Computed values

Y$_{3}$Ni$_{3}$Zn$_{8}$ (Immm, no. 71); r2SCAN meta-GGA; volume-normalised absorption cross-section of a small spherical particle in water over 400–700 nm 21 μm²/μm³; volume-normalised absorption cross-section of a small spherical particle in water over 700–1350 nm 4.3 μm²/μm³
YIrGe2 (Immm); r2SCAN meta-GGA; volume-normalised absorption cross-section of a small spherical particle in water over 400–700 nm 12 μm²/μm³; volume-normalised absorption cross-section of a small spherical particle in water over 700–1350 nm 7.4 μm²/μm³
Sr$_{2}$PtBiN (P4/mmm, no. 123); r²SCAN+rVV10; volume-normalised absorption cross-section of a small spherical particle in water over 400–700 nm 21 μm²/μm³; volume-normalised absorption cross-section of a small spherical particle in water over 700–1350 nm 3.0 μm²/μm³
Ta6Mo2Rh (C2/m); r2SCAN meta-GGA; volume-normalised absorption cross-section of a small spherical particle in water over 400–700 nm 9.9 μm²/μm³; volume-normalised absorption cross-section of a small spherical particle in water over 700–1350 nm 3.5 μm²/μm³
La$_{8}$GeSb$_{3}$Te$_{4}$ (R$\bar{3}$m, no. 166); r²SCAN+rVV10; volume-normalised absorption cross-section of a small spherical particle in water over 400–700 nm 11 μm²/μm³; volume-normalised absorption cross-section of a small spherical particle in water over 700–1350 nm 9.6 μm²/μm³
Sr2Ir2In3Sn (Cm); r2SCAN meta-GGA; volume-normalised absorption cross-section of a small spherical particle in water over 400–700 nm 21 μm²/μm³; volume-normalised absorption cross-section of a small spherical particle in water over 700–1350 nm 6.4 μm²/μm³
PdAu (P2/m, no. 10); r2SCAN meta-GGA; volume-normalised absorption cross-section of a small spherical particle in water over 400–700 nm 19 μm²/μm³; volume-normalised absorption cross-section of a small spherical particle in water over 700–1350 nm 5.1 μm²/μm³
Sr$_{4}$Ni$_{3}$Bi$_{8}$ (P$\bar{4}$m2, no. 115); r²SCAN+rVV10; volume-normalised absorption cross-section of a small spherical particle in water over 400–700 nm 30 μm²/μm³; volume-normalised absorption cross-section of a small spherical particle in water over 700–1350 nm 5.5 μm²/μm³
SmCuSn (P6$_{3}$/mmc, no. 194); r2SCAN meta-GGA; volume-normalised absorption cross-section of a small spherical particle in water over 400–700 nm 19 μm²/μm³; volume-normalised absorption cross-section of a small spherical particle in water over 700–1350 nm 4.8 μm²/μm³
Hf$_{2}$NiZnN (P4/nmm, no. 129); r2SCAN meta-GGA; volume-normalised absorption cross-section of a small spherical particle in water over 400–700 nm 21 μm²/μm³; volume-normalised absorption cross-section of a small spherical particle in water over 700–1350 nm 5.0 μm²/μm³
Sr$_{2}$In$_{7}$ (P$\bar{3}$m1, no. 164); r2SCAN meta-GGA; volume-normalised absorption cross-section of a small spherical particle in water over 400–700 nm 14 μm²/μm³; volume-normalised absorption cross-section of a small spherical particle in water over 700–1350 nm 3.3 μm²/μm³
MgRhAgIn (F-43m); r2SCAN meta-GGA; volume-normalised absorption cross-section of a small spherical particle in water over 400–700 nm 28 μm²/μm³; volume-normalised absorption cross-section of a small spherical particle in water over 700–1350 nm 5.9 μm²/μm³
Ba2CaPd4Sn3 (P-4m2); r2SCAN meta-GGA; volume-normalised absorption cross-section of a small spherical particle in water over 400–700 nm 26 μm²/μm³; volume-normalised absorption cross-section of a small spherical particle in water over 700–1350 nm 7.8 μm²/μm³
Ta$_{3}$W$_{2}$Mo (P4/mmm, no. 123); r2SCAN meta-GGA; volume-normalised absorption cross-section of a small spherical particle in water over 400–700 nm 14 μm²/μm³; volume-normalised absorption cross-section of a small spherical particle in water over 700–1350 nm 4.3 μm²/μm³
TiNb2In (P4/mmm); r2SCAN meta-GGA; volume-normalised absorption cross-section of a small spherical particle in water over 400–700 nm 12 μm²/μm³; volume-normalised absorption cross-section of a small spherical particle in water over 700–1350 nm 4.2 μm²/μm³
Sr2Pd5Cu2Bi (P4/mbm); r2SCAN meta-GGA; volume-normalised absorption cross-section of a small spherical particle in water over 400–700 nm 15 μm²/μm³; volume-normalised absorption cross-section of a small spherical particle in water over 700–1350 nm 4.3 μm²/μm³